- Cs2NbBr2I4 (C2/m), (001) surface, 13.1 Å film: DFT (PBEsol) surface energy per unit area 0.04 J m⁻²
- Mg2O4Si (P-3m1, no. 164), Na_Mg center (site 1 of 2), on 1 of 12 sublattice sites: GAM net μ_spin per cell 0.999 μB, largest local magnetic moment (spin contribution) 0.061 μB
- Ba8InMg2Sn (I4/mmm, no. 139): DFT (PBEsol) volume per atom 45.2 A^3/atom
- Zr3Sn, (001) film, about 10 Å thick, with Al for the outermost Sn: r2SCAN meta-GGA work function Φ 3.99 eV
- Co4Ni (C2/m, no. 12), (1 0 0) facet, thickness t = 7.1 Å: DFT (PBEsol) net spin moment 1.49 Bohr magnetons per atom
- CoLaPdSb2 (Cmme, no. 67), Ni_Co center, on 1 of 6 sublattice sites: BEEF-vdW (remark: doubtful: it includes the strain energy of another functional's geometry) substitutional energy -0.32 eV
- Co2Ti2Y (I4/mmm, no. 139), (1 0 0) facet, thickness t = 8.2 Å: BEEF-vdW (remark: doubtful: it includes the strain energy of another functional's geometry) surface energy per unit area 1.89 J m⁻²
- NbRu2V (P4/mmm, no. 123), (1 1 0) facet, thickness t = 8.2 Å: HSE06 hybrid DFT calculated band-gap energy 0.00 eV
- As2CdSi (P-4m2, no. 115), B_Si center, on 1 of 8 sublattice sites: SOGGA substitutional energy 1.04 eV
- Cd2HgTe3 (Cmc21), (100) surface, 13.8 Å film: rev-vdW-DF2 ionization potential 5.16 eV
- Br2Pb3SeTe (P-1, no. 2): DFT-LDA (remark: doubtful) harmonic average of the effective mass of holes over crystal directions 0.438 mₑ
- zircon-type CrO4Y: DFT (PBEsol) net spin moment 0.17 Bohr magnetons per atom
- MgPtIn (I4mm), (110) surface, 14.7 Å film: r2SCAN meta-GGA work function Φ 4.23 eV
- Cu7Pd2Sn3 (Imm2, no. 44): r2SCAN meta-GGA (remark: doubtful: it includes the strain energy of another functional's geometry) enthalpy of formation -0.10 eV/atom
- MoV6, (100)-oriented film, ~9 Å thick ({332} of the parent cubic lattice): r2SCAN meta-GGA work function Φ 3.92 eV
- CsLa2O4Rb (P-6m2, no. 187), Sr_La center, on 1 of 8 sublattice sites: HSE06 hybrid DFT (remark: doubtful: it includes the strain energy of another functional's geometry) substitutional energy 4.66 eV
- KLiS (P6_3/mmc, no. 194), (11-20) facet, thickness t = 6.2 Å: BEEF-vdW calculated lowest direct band-gap energy E_dir 1.898 eV
- Cu5Ni (Amm2, no. 38), (0 1 0) facet, thickness t = 7.5 Å: r2SCAN meta-GGA electronic density of states near the Fermi level (within about 0.2 eV) 0.414 states/eV per atom
- gersdorffite-P213 (AsNiS): DFT-LDA electronic density of states near the Fermi level (within about 0.4 eV) 0.513 states/eV per atom
- Cu4Hf3Sn4 (I-42m, no. 121), neutral V_Hf center (site 2 of 2), vs. pure elements, 33 atoms/cell: mBEEF (remark: doubtful: it includes the strain energy of another functional's geometry) energy of formation 2.83 eV
- AgY4 (I4/m, no. 87), Au_Ag center, on 1 of 5 sublattice sites: HLE17 electronic density of states near the Fermi level (within about 0.4 eV) 1.413 states/eV per atom
- MgYAu2 (P4/mmm), neutral Au vacancy, 32-atom cell: LAK electronic density of states near the Fermi level (within about 0.4 eV) 0.466 states/eV per atom
- As2SeSiY4 (I-4m2, no. 119), S_As center (site 2 of 2), on 1 of 8 sublattice sites: mBEEF electronic density of states near the Fermi level (within about 0.4 eV) 0.158 states/eV per atom
- L12 Rh3Sc: optB88-vdW electronic density of states near the Fermi level (within about 0.2 eV) 0.873 states/eV per atom, average vF 4.167 10⁵ m/s